* zinc-blende GeSi (F-43m), W on Ge's site, ordered model, neutral, 2 unpaired electrons, 1e20 defects/cm³, 300 K, relaxation-time approximation: HSE06 (partly with r2SCAN force constants) + T-matrix and Boltzmann transport (remark: the same calculation in r2SCAN missed its lab check; leaves out scattering by the defect's spin or reorientation; from a small supercell, whose images affect the defect strongly; the real, disordered material conducts heat much less well) vibrational frequency below which modes carry 50% of the phonon heat flux 1.3 THz, phonon mean free path at 50% cumulative thermal conductivity 660 nm